First-principles data

Crystal  Case  Theory  Remark  Result
a-SiO2-coated MoS2 monolayer  Si atom (bonded to 4 O at 1.58 to 1.80 Å; 2.7 Å from the defect's centre; 3.8 Å into the amorphous SiO2 from the interface) at an O vacancy (charge +2; 1.8 Å into the amorphous SiO2 from the interface) in a stack  HSE06 ΔSCF on HSE06+D3(BJ) geometries  atoms' shifts narrowly missed their lab check; one small model of the interface; includes a wider rearrangement of the stack; the frozen core made Si's shifts 12% too large in test molecules  XPS binding-energy shift of Si 2p from the same atom's defect-free value 2.16 eV
Mg in place of one Ni atom in the top plane of the ferromagnetic Ni(111) surface  -  RPBE on rescaled rev-vdW-DF2 geometries  the same calculation in rev-vdW-DF2 missed its lab check on pure metals  Mg-for-Ni substitutional energy E_subst (reference states: pure solid Mg, pure ferromagnetic solid Ni) -0.77 eV; segregation energy ΔE_seg referenced to a like site 4.0 Å beneath the surface (negative values favour this site) -0.70 eV